DFT results

Task: estimate the PBE result for the (111) surface of L12 TiPd3 (space group Pm-3m) (4.5 Å film).
Answer: work function 5.0 eV

Q: What does HSEsol give for the neutral N vacancy (V_N) in tetragonal ordered Ga0.5Sc0.5N (space group P-4m2) (supercell of 32 atoms)?
A: The calculated widest gap near the Fermi level is 0.972 eV, the calculated gap between filled and empty levels is 0.549 eV and the largest spin moment on one atom is 0.060 μB.

Q: What does HSE06 give for a Pb-on-In substitution (Pb_In) in trigonal InSb (space group P3m1) (substitution level 1/18)?
A: The net spin moment of the cell is 1 μB and the largest spin moment on one atom is 0.034 μB.

Q: What does PBE give for MgZnSiGeO6 (space group R3)?
A: The transverse speed of sound in a polycrystal is 4.012 km/s and the elastic Debye temperature is 624.6 K.